Computed values

Formula & Space group & Method & Modulus of rigidity (G) [GPa] & E [GPa] \\
\hline
CmTiMoO$_6$ & Pna2$_1$ & r²SCAN+U & 83 & 214 \\